First-principles data

Q: What does transition-state theory on HSE06-D3(BJ)//r2SCAN+rVV10 give for the etch step H2O2(g) → H2O (near the surface, with no covalent bond to it) + O (on its neighbour Si and the site's own Si), with the surface's Si-Si (the named bond) parted (the first reaction of H2O2 near the Si-Si back bond of (*Si)3SiF) on mono-H-terminated Si(111), one H per top-layer Si (1.15 nm² cell) (remark: r2SCAN+rVV10 missed its lab check on barriers; another bond may react more easily)?
A: The log10 of the rate of crossing the barrier in s⁻¹ (from the gas at 1 Torr, per free site, 25 °C) is -11.6, the log10 of the rate of crossing the barrier in s⁻¹ (from the gas at 1 Torr, per free site, 250 °C) is -5.9, the log10 of the rate of crossing the barrier in s⁻¹ (from the gas at 1 Torr, per free site, 600 °C) is -2.6, the log10 of the rate constant of crossing the barrier in s⁻¹ (from the adsorbed state, 25 °C) is -4.5 and the log10 of the rate constant of crossing the barrier in s⁻¹ (from the adsorbed state, 250 °C) is 2.4.

Task: estimate the transition-state theory on HSE06-D3(BJ)//r2SCAN+rVV10 with a CCSD(T) cluster correction result for the etch step (*O)3SiF + Cl(g) → (*O)2SiClF + *O• (Cl• breaking the Si-O back bond, from the Si side) on (101)-oriented SiO2 in the alpha-cristobalite phase with 4.9 surface F atoms per nm² (1.63 nm² cell) (remark: this method missed its lab check on barriers; a lower path may exist; semilocal DFT tends to lower or remove radicals' barriers; without the halogen atom's spin-orbit coupling).
Answer: log10 of the rate of crossing the barrier in s⁻¹ (from the gas at 1 Torr, per free site, 25 °C) -27.4, log10 of the rate of crossing the barrier in s⁻¹ (from the gas at 1 Torr, per free site, 250 °C) -13.7 and log10 of the rate of crossing the barrier in s⁻¹ (from the gas at 1 Torr, per free site, 600 °C) -6.4

Q: What does transition-state theory on ωB97M-V//r2SCAN+rVV10 with a CCSD(T) cluster correction give for the reaction C2H2(g) → C2H2* (addition to dangling bonds; one C atom bonds to each site) at the two atoms of one dimer (bare Ge and bare Ge) on Cl-terminated Si(001)-(2×1) except at the reaction site (2.36 nm² cell) (remark: r2SCAN+rVV10 missed its lab check on barriers)?
A: The log10 of the rate of crossing the barrier in s⁻¹ (from the gas at 1 Torr, per free site, 400 °C) is 4.7, the log10 of the rate of crossing the barrier in s⁻¹ (from the gas at 1 Torr, per free site, 600 °C) is 4.3, the log10 of the rate of crossing the barrier in s⁻¹ (from the gas at 1 Torr, per free site, 800 °C) is 4.0, the log10 of the rate of crossing the barrier in s⁻¹ (from the gas at 1 Torr, per free site, 1000 °C) is 3.9, the log10 of the rate constant of crossing the barrier in s⁻¹ (from the adsorbed state, 400 °C) is 9.6 and the log10 of the rate constant of crossing the barrier in s⁻¹ (from the adsorbed state, 600 °C) is 10.2.